First-principles data

bare NiAl(110), surface Al atom (bonded to 6 Ni and 4 Al, and to I of the adsorbate; 0.1 Å below the adsorbate-free surface's top heavy atom; one of 4 alike) beside reacted SiI4 (split into Si (on Al and Ni) and 4 × I (on Al and Ni)), coverage 1.08 per nm² by r²SCAN ΔSCF on r²SCAN+rVV10 geometries (remark: its lab check passed, but had no case like this; its calibration, in a metal, may not carry over; other products may be lower) → core-level Al 2p3/2 binding energy (from the Fermi level, calibrated to one measured line) 72.70 eV
bare RuAl (110) substrate, surface Al atom (bonded to 6 Ru and 3 Al, and to Sn of the adsorbate; 0.1 Å below the adsorbate-free surface's top heavy atom; one of 2 alike) beside intact adsorbed Sn(NMe2)4, coverage 1.00 × 10¹⁴ cm⁻² by RPBE ΔSCF on r²SCAN+rVV10 geometries (remark: its lab check passed, but had no case like this; partly dissociated, with a bond stretched by over 18%; its calibration, in a metal, may not carry over; at best metastable, as a reacted form is lower) → core-level Al 2p3/2 binding energy (from the Fermi level, calibrated to one measured line) 71.83 eV
hydroxylated α-Al2O3(0001), with 15.3 bridging OH per nm², surface Al atom (bonded to 5 O; 1.4 Å below the adsorbate-free surface's top heavy atom) beside intact adsorbed PF5, coverage 0.73 per nm² by r²SCAN ΔSCF on r²SCAN+rVV10 geometries (remark: its lab check passed, but had no case like this; its calibration, in a metal, may not carry over; at best metastable, as a reacted form is lower; a bond of the surface opens) → core-level Al 2p3/2 binding energy (from the vacuum level of the adsorbate-free surface, calibrated to one measured line) 78.07 eV
clean (111) surface of aluminum, surface Al atom (bonded to 7 Al, and to O and Mo of the adsorbate; 0.1 Å below the adsorbate-free surface's top heavy atom; one of 2 alike) beside reacted MoO2Cl2 (split into ClMo (on Al), 2 × O (on Al) and Cl (on Al)), coverage 0.91 × 10¹⁴ cm⁻² by RPBE ΔSCF on r²SCAN+rVV10 geometries (remark: its lab check passed, but had no case like this; other products may be lower) → core-level Al 2p3/2 binding energy (from the Fermi level, calibrated to one measured line) 72.61 eV, core-level Al 2p3/2 binding-energy shift (relative to the substrate's own line) -0.03 eV
clean (111) surface of rhodium, Al atom (in AlCl2; bonded to 2 Cl, and to 3 Rh of the surface) of reacted AlCl3 (split into AlCl2 (on Rh) and Cl (on Rh)), coverage 1.01 × 10¹⁴ cm⁻² by PBEsol ΔSCF on r²SCAN+rVV10 geometries (remark: its lab check passed, but had no case like this; its calibration, in a metal, may not carry over; other products may be lower) → core-level Al 2p3/2 binding energy (from the Fermi level, calibrated to one measured line) 73.15 eV
gaseous dichloro(methyl)aluminium (AlMeCl2), Al atom (bonded to C and 2 Cl), isolated gas-phase molecule by RPBE ΔSCF on r²SCAN+rVV10 geometries (remark: its lab check passed, but lacked some of these elements; its calibration, in a metal, may not carry over) → core-level Al 2p3/2 binding energy (from the vacuum level, calibrated to one measured line) 81.36 eV
bare AlN (101̄0) substrate, Al atom (bonded to 3 Cl, and to 2 N and Al of the surface) of intact adsorbed AlCl3, coverage 1.08 × 10¹⁴ cm⁻² by PBEsol ΔSCF on r²SCAN+rVV10 geometries (remark: its lab check passed, but had no case like this; its calibration, in a metal, may not carry over; at best metastable, as a reacted form is lower) → core-level Al 2p3/2 binding energy (from the vacuum level of the adsorbate-free surface, calibrated to one measured line) 80.00 eV
clean (100) surface of silicon with p(2×2) ordering of buckled dimers, Al atom (bonded to 3 Cl, and to Si of the surface) of intact adsorbed AlCl3, coverage 0.85 × 10¹⁴ cm⁻² by HSE06 ΔSCF on r²SCAN+rVV10 geometries (remark: its lab check passed, but had no case like this; its calibration, in a metal, may not carry over) → core-level Al 2p3/2 binding energy (from the vacuum level of the adsorbate-free surface, calibrated to one measured line) 79.96 eV
O-covered Mo(110) (0.50 ML, threefold sites, 2×1), Al atom (in AlCl2; bonded to 2 Cl, and to 2 O of the surface) of reacted AlCl3 (split into AlCl2 (on O) and Cl (on Mo)), coverage 0.89 × 10¹⁴ cm⁻² by RPBE ΔSCF on r²SCAN+rVV10 geometries (remark: its lab check passed, but had no case like this; its calibration, in a metal, may not carry over; other products may be lower) → core-level Al 2p3/2 binding energy (from the Fermi level, calibrated to one measured line) 74.62 eV
p(2×2)-O/Ir(111) (0.25 ML, fcc hollow), Al atom (in CH3AlCl; bonded to Cl and C, and to O and 2 Ir of the surface) of reacted AlMe2Cl (split into CH3AlCl (on Ir and O) and CH3 (on O)), coverage 0.98 × 10¹⁴ cm⁻² by RPBE ΔSCF on r²SCAN+rVV10 geometries (remark: its lab check passed, but had no case like this; its calibration, in a metal, may not carry over; other products may be lower) → core-level Al 2p3/2 binding energy (from the Fermi level, calibrated to one measured line) 73.45 eV
α-cristobalite SiO2(101) with 4.9 single silanols per nm², Al atom (bonded to 3 Br, and to O of the surface) of intact adsorbed AlBr3, coverage 0.61 per nm² by PBEsol ΔSCF on r²SCAN+rVV10 geometries (remark: its lab check passed, but had no case like this; its calibration, in a metal, may not carry over) → core-level Al 2p3/2 binding energy (from the vacuum level of the adsorbate-free surface, calibrated to one measured line) 80.68 eV
bare Ru(0001), Al atom (bonded to 3 Cl, and to 3 Ru of the surface) of intact adsorbed AlCl3, coverage 0.99 per nm² by PBEsol ΔSCF on r²SCAN+rVV10 geometries (remark: its lab check passed, but had no case like this; its calibration, in a metal, may not carry over; at best metastable, as a reacted form is lower) → core-level Al 2p3/2 binding energy (from the Fermi level, calibrated to one measured line) 73.43 eV
clean NiSi(010) (Pnma setting, b the shortest axis), Al atom (in C4H10Al; bonded to 2 C, and to 2 Ni of the surface) of reacted AlEt3 (split into C4H10Al (on Ni) and C2H5 (on Si)), coverage 0.89 × 10¹⁴ cm⁻² by r²SCAN ΔSCF on r²SCAN+rVV10 geometries (remark: its lab check passed, but had no case like this; the thin slab distorts; the surface is metastable, as it has a lower form; its calibration, in a metal, may not carry over; other products may be lower) → core-level Al 2p3/2 binding energy (from the Fermi level, calibrated to one measured line) 72.80 eV
β-Si₃N₄(0001) slab terminated by 6.0 NH₂ and 6.0 NH per square nanometer of surface, Al atom (in AlCl2H5HfN3; bonded to 2 N and 2 Cl) of the adsorbed product of the step Hf-N-H* + AlCl3 → Hf-N-AlCl2* + HCl (earlier: HfCl4 binds at N-H and loses Cl as HCl, then NH3 replaces the grafted group's Cl with NH2, releasing HCl (three times)), coverage 0.67 × 10¹⁴ cm⁻² by r²SCAN ΔSCF on r²SCAN+rVV10 geometries (remark: its lab check passed, but had no case like this; its calibration, in a metal, may not carry over; the product may have lower forms) → core-level Al 2p3/2 binding energy (from the vacuum level of the adsorbate-free surface, calibrated to one measured line) 77.47 eV
clean (111) surface of copper, Al atom (bonded to 3 F, and to Cu of the surface) of intact adsorbed AlF3, coverage 1.14 × 10¹⁴ cm⁻² by RPBE ΔSCF on r²SCAN+rVV10 geometries (remark: its lab check passed, but had no case like this; its calibration, in a metal, may not carry over) → core-level Al 2p3/2 binding energy (from the Fermi level, calibrated to one measured line) 73.46 eV
gaseous trimethylaluminium dimer (Al2Me6), Al atom (bonded to 4 C; one of 2 alike), isolated gas-phase molecule by RPBE ΔSCF on r²SCAN+rVV10 geometries (remark: its lab check passed, but lacked some of these elements; its calibration, in a metal, may not carry over) → core-level Al 2p3/2 binding energy (from the vacuum level, calibrated to one measured line) 78.87 eV